Simulation summary

Task: estimate the scalar-relativistic Hartree-Fock result for an isolated pair of neutral H and I atoms (lowest electronic state found, relative to the separate atoms) (remark: not checked against measurements).
Answer: energy relative to the separated atoms at R = 1.2 Å 1.080 eV and energy relative to the separated atoms at R = 1.3 Å -0.711 eV

Task: estimate the transition-state theory on rev-vdW-DF2//r²SCAN+rVV10 result for the reaction O-H* + O-Zr(NEtMe)3* → (O)2Zr(NEtMe)2* + HNEtMe (later ligand exchange; following O-H* + Zr(NEtMe)4 → O-Zr(NEtMe)3* + HNEtMe; the grafted Zr is bonded to one O of the surface) on a-SiO2 with 4.1 OH/nm² (1.45 nm² surface cell) (remark: r2SCAN+rVV10 missed its lab check on barriers; may be largely strain; one patch of a glass that a learned potential made).
Answer: log k (base 10, s⁻¹), 100 °C 11.8 and log k (base 10, s⁻¹), 200 °C 12.0

Q: What does r²SCAN ΔSCF give for an O atom (of a hydroxyl; neighbours Zn at 2.01 Å (which has 4 O), Zn at 2.03 Å (4 O), In at 2.19 Å (6 O); H at 1.004 Å; 1.0 Å from the defect) at interstitial H (charge +1; as a hydroxyl; nearest metals Zn at 2.4 Å, Zn at 2.4 Å, In at 2.6 Å, Zn at 2.7 Å and In at 2.9 Å) in amorphous InGaZnO4 (cooled at 3 K/ps) (remark: a learned potential made the glass; without the cell's charged background, about 0.2 eV higher per unit of positive charge)?
A: The core-electron binding energy shift ΔCEBE of O 1s from the O mean in the defect-free film is 1.22 eV.

Q: What does r²SCAN + Boltzmann transport give for hcp ruthenium (0001) surface beneath a thin melt-quenched layer of SiO2 (layer areal density 38 atoms/nm², average of 2 samples, 101 Å² in-plane cell) (remark: this method missed its lab check; a learned potential made the layer)?
A: The diffusivity of surface scattering, 1 - p (0 if perfectly specular) is 0.493 and the Δρ·d per surface, thick-film limit is 3.53 μΩ cm nm.

Task: estimate the r²SCAN+rVV10 result for an antiparallel bilayer of ZrSe2 sliding from AbC AcB to AbC BaC stacking (under a vertical pressure of 4 GPa, sites lettered from the bottom, anions in capitals) (remark: not checked against measurements).
Answer: a (fixed at the monolayer value) 3.791 Å, change in electrostatic potential difference across the slab (vacuum above minus vacuum below) -158.6 mV, switchable 2D sheet polarization (half the size of the change in dipole per area normal to the plane) 0.702 pC/m, sliding barrier ΔE 37.03 meV per unit cell, areal sliding energy barrier 2.975 meV/Å^2 and maximum shear stress along the interlayer sliding path 679 MPa

Task: estimate the HISS result for Pt on Si's site in diamond cubic Si (Fd-3m) (net spin 0 μB at charge 0 and 1 μB at charge -1) (remark: the spin is unsure; the carrier changes its orbital on the way; from an extrapolated curve; such barriers missed their lab check, and real ones can be far lower).
Answer: classical barrier to electron trapping by the defect in charge state 0, from configuration-coordinate curves 0.10 eV

Task: estimate the transition-state theory on CCSD(T)//PBE0-D3(BJ) result for the gas-phase reaction Zr(NMe2)4 + H2S → Zr(NMe2)3(SH) + HNMe2 (remark: not checked against measurements; the reactants first form a complex; the barrier from the reactants' complex may be much higher).
Answer: log10 of the reaction frequency per molecule (s⁻¹) in 100 Pa of co-reactant at 200 °C 2.3, log10 of the reaction frequency per molecule (s⁻¹) in 100 Pa of co-reactant at 300 °C 2.3 and log10 of the reaction frequency per molecule (s⁻¹) in 100 Pa of co-reactant at 400 °C 2.3

Q: What does scalar-relativistic ωB97M-V give for the isolated neutral Tc–Bi diatomic system (lowest electronic state obtained, classical binary collision, repulsive part of the potential only, energy in the centre-of-mass frame) (remark: not checked against measurements)?
A: The transport cross section at 100 eV is 5.84 Å², the transport cross section at 300 eV is 3.75 Å², the transport cross section at 1000 eV is 2.13 Å² and the transport cross section at 3000 eV is 1.19 Å².

Task: estimate the PBE0-D3(BJ)//ωB97X-D3(BJ) result for the gas-phase dissociation tBuSH → (CH3)2CSH + CH3 (parent molecule: tert-butanethiol) (remark: not checked against measurements).
Answer: 0 K bond dissociation energy 3.32 eV

Task: estimate the r²SCAN+rVV10 result for a tetragonal P4mm KNbO3(001) slab between two Ir-terminated IrAl(001) contacts held at the same potential (monodomain ferroelectric of 17 cation planes with KO terminations, CsCl-type IrAl epitaxially strained to it, atomically sharp interfaces, planes counted from the interface with negative bound polarization charge) (remark: not checked against measurements; the electrode is strained by up to 6.1%).
Answer: Bader charge averaged over the cations in cation plane 7 0.83 e, Bader charge averaged over the cations in cation plane 8 2.86 e, Bader charge averaged over the cations in cation plane 9 0.83 e, Bader charge averaged over the cations in cation plane 10 2.86 e, Bader charge averaged over the cations in cation plane 11 0.83 e and Bader charge averaged over the cations in cation plane 12 2.86 e

Q: What does HSE06 on r²SCAN+rVV10 geometries give for a t-HfO2 (112) slab in vacuum (P42/nmc, 8 cation layers) (indexing cell 3.6 Å × 3.6 Å × 5.2 Å, HF uptake of 1 per 36 Å² per side) (remark: not checked against measurements; it may have no barrier to the lower form; sensitive to the arrangement of H; only metastable)?
A: The magnitude of the vacuum-level step across the film is 0.00 eV and the change in ionization potential relative to the bare film (from the bulk VBM, averaged over both surfaces) is 2.64 eV.

Q: What does r²SCAN-D4/SMD//B3LYP-D4 with no outer waters give for [Cu(H2O)4]⁺(aq) + CH4N2O(aq) ⇌ [Cu(CH4N2O)(H2O)2]⁺(aq) + 2 H2O (ligand, in any protonation state: urea) (remark: the same calculation in ωB97M-V/SMD missed its lab check; the method's mean absolute error on like measurements is 8.8 log units)?
A: The lg K for complex formation at 25 °C is 2.5.

Q: What does ωB97M-V//ωB97X-D3(BJ) give for gaseous W(NtBu)⁻ (quartet, anion of: (tert-butylimido)tungsten) (remark: the doublet is spin-contaminated, so the true gap may differ much)?
A: The relative electronic energy of the doublet state (quartet = 0) is 0.39 eV.

Task: estimate the HSE result for the vacancy-vacancy pair (v_{Mg}–v_{Mg}) in periclase (magnesium monoxide) (charge -2, spin 1, about D2h symmetry, nucleus: O with 5 Mg at 2.01 to 2.06 Å, 3.16 Å from the atom with the most spin, mean of 4 alike).
Answer: ¹⁷O HFC principal value A_ii (lowest in magnitude) -0.37 MHz, ¹⁷O principal hyperfine coupling constant (middle by magnitude) 0.61 MHz, principal component of A(¹⁷O) with the largest absolute value -5.70 MHz and core contribution to the ¹⁷O Fermi contact term 1.84 MHz

Q: What does HSE give for In on Sn's site in free-standing monolayer 1T-SnS2 (remark: such values missed their lab check)?
A: The (+/-) defect level above the top of the valence band is 0.94 eV, the (+/-) defect level below the bottom of the conduction band is 1.58 eV and the ε(+1/-1) vs. vacuum is -6.50 eV.

Q: What does r²SCAN+rVV10 give for Sn(NMe2)4 adsorbed on bare AlN(10-10) (coverage 0.59 per nm², reacted: split into SnC4H12N2 (on Al and N), C2H6N (on Al and N) and C2H6N (on Al), 2 Sn-N and 1 C-H bonds opened and 1 N-H bond formed) (remark: not checked against measurements; other products may be lower)?
A: The reactive chemisorption energy, gas-phase reference (negative = exothermic) is -6.43 eV.

Task: estimate the ωB97M-V/SMD//B3LYP-D4 result for the GeHF2-GeH3 + F⁻ reaction in water (Ge-Ge cleavage, Ge cluster model) (associative pathway, 3 additional explicit waters, etchant concentration 1 mol/L) (remark: this method missed its lab check).
Answer: ΔE_elec of hydrogen-transfer TS4 relative to infinitely separated reactants 58.6 kJ/mol and E_elec(PC) rel. to isolated reactants -70.1 kJ/mol

Q: What does rev-vdW-DF2//r²SCAN+rVV10 give for the reaction Hf(NMe2)4 → HfC8H24N4* (in which the surface's N-Si bond parts; Hf(NMe2)4 = tetrakis(dimethylamido)hafnium) on amorphous Si3N4, surface groups: 4.3 NH2/nm² + 4.3 NH/nm² (1.16 nm² supercell) (remark: r2SCAN+rVV10 missed its lab check on barriers; its edge-sharing tetrahedra may be unusually reactive; one patch of a glass that a learned potential made; the adsorbed molecule has a nearly broken bond; the slab has a lower form)?
A: The E_a from the adsorbed state is 1.28 eV.

Q: What does RPBE give for diffusion of C along the boundary of a Σ7 (321)[-111] symmetric tilt bicrystal of fcc Rh (remark: the same calculation in r2SCAN missed its lab check)?
A: The energy change on segregation from the lowest-energy site in bulk Rh (negative if energetically favourable) is -0.36 eV.

Q: What does r²SCAN give for InAs (F-43m) with Bi on 6.25% of the As sites (1.1×10²¹ cm⁻³) (periodic array of neutral dopants, at the undoped r2SCAN+rVV10 lattice, no spin-orbit coupling) (remark: not checked against measurements)?
A: The number of itinerant carriers in the host bands per dopant is 0.00.

Task: estimate the r²SCAN result for an O atom (bonded to 1 In, 1 Ga and 1 Zn; 3.36 Å from the defect) at an O vacancy (charge 0; the missing O was bonded to 1 In and 2 Ga; nearest metals In at 1.1 Å, Ga at 1.5 Å, Ga at 3.2 Å, Ga at 3.3 Å and Ga at 3.4 Å) in a-In–Ga–Zn–O with cation ratio In:Ga:Zn = 1:4:1 (remark: not checked against measurements; a learned potential made the glass; includes a lasting rearrangement of the glass; with the core hole its sign may differ).
Answer: initial-state O 1s binding energy relative to the average for oxygen in the defect-free film -0.20 eV and defect-induced initial-state shift in the O 1s binding energy of the same atom 0.11 eV

Q: What does one-shot HSE06 on r²SCAN+rVV10 orbitals and geometries give for a self-standing CeO2(110) film of 8 cationic layers derived from the bulk Fm-3m fluorite structure (after adsorption of 2 HF per 42 Å² on each of the two surfaces) (remark: not checked against measurements; sensitive to the arrangement of H)?
A: The change in ionization potential relative to the bare film (from the bulk VBM, averaged over both surfaces) is 2.24 eV.

Q: What does rev-vdW-DF2//r²SCAN+rVV10 give for the reaction SiH3(NiPr2) → SiH3* + NiPr2* (SiH3(NiPr2) = (diisopropylamino)silane) at a full inhibitor layer of butanethiol (bound by BuSH → C4H9* + S* + ½ H2; 2.7 per nm²) on bare W(110) (1.48 nm² cell) (remark: not checked against measurements; the inhibitors move aside, over an unknown barrier)?
A: The reaction energy before product desorption, relative to the separated reactants is 0.41 eV.

Q: What does HSE give for wurtzite-structure Al0.75Sc0.25N with 4.17% of its cation sites occupied by In (fully relaxed Al34Sc12In2N48 supercell, one special quasi-random structure) (remark: this method missed its lab check)?
A: The calculated bandgap (counting any defect levels) is 4.77 eV.